Simulation summary

formula & space group & case & theory & remark & result \\
\hline
monoclinic Mg6SeSTe4 & C2/m, No. 12 & point defect S_i (q = 0), vs. pure elements, 36 atoms/cell & PBE+D3 & doubtful: it includes the strain energy of another functional's geometry & formation energy E$_f$ 0.6 eV \\
GaAlO3 & R-3 & (0001) surface, 13.4 Å film & DFT (PBE) & - & mean nearest-neighbor separation 1.880 angstrom; film thickness measured between the outermost atomic centers 11.46 angstrom; shortest nearest-neighbor distance 1.793 angstrom \\
thortveitite-type Zn$_2$V$_2$O$_7$ & - & - & DFT (PBEsol) & - & lattice parameter a 6.425 angstrom; lattice constant b 8.508 angstrom; unit cell dimension c 4.988 angstrom; crystallographic density D$_x$ 4.326 g/cm^3; mean nearest-neighbor separation 1.770 angstrom; ∠(a, c) of the conventional cell 104.0 deg \\
intermetallic Na$_2$AuSn & F$\bar{4}$3m, No. 216 & neutral Au$_{Na}$ center (next to 4 Na and 4 Sn), 32 atoms per supercell, pure elements as reference & r2SCAN meta-GGA & doubtful: it includes the strain energy of another functional's geometry & formation energy E$_f$ -0.1 eV \\
Co3Ag & I4/mmm & (100) surface, 7.4 Å film & DFT (PBE) & - & mean nearest-neighbor separation 2.461 angstrom; film thickness measured between the outermost atomic centers 6.322 angstrom; shortest nearest-neighbor distance 2.391 angstrom \\
HfSeTe & P-6m2 & W substituting for Hf (next to 6 Se), 1 in 8 & DFT-LDA & doubtful: it includes the strain energy of another functional's geometry & substitution energy 2.9 eV \\
SnGe6Si3 & Cm & B substituting for Si (site 1 of 3), 1 in 9 & DFT (PBEsol) & - & lattice parameter a 13.24 angstrom; lattice constant b 3.934 angstrom; unit cell dimension c 9.769 angstrom; mean distance between the dopant and its 4 nearest neighbours 2.098 angstrom; relative change in mean atomic volume -3.125 % \\
MgZnHgTe$_3$ (magnesium zinc mercury telluride) & Imm2, No. 44 & (1 0 0) slab, 11.2 Å slab & DFT (PBE) & - & ionization energy 5.1 eV \\
intermetallic CaHfPt$_2$ & Amm2, No. 38 & (0 1 0) slab, 8.5 Å slab & DFT (PBEsol) & doubtful: it includes the strain energy of another functional's geometry & surface energy per unit area 1.6 J/m² \\
Ga$_6$AsSb$_5$ & Cm, No. 8 & Al$_{Ga}$ center (site 6 of 6), 1 in every 18 substituted & DFT (PBEsol) & - & substitution energy 0.0 eV \\
PdNiGeSi & Pmc2$_1$, No. 26 & (0 1 0) slab, 5.9 Å slab & DFT-LDA & - & density of states within about 0.2 eV of the Fermi energy 0.540 states/eV per atom \\
TiTaSi$_2$ (titanium tantalum silicide) & Immm, No. 71 & (1 0 0) slab, 8.9 Å slab & PET-OMat-S (machine-learned potential) & - & surface energy per unit area 1.8 J/m² \\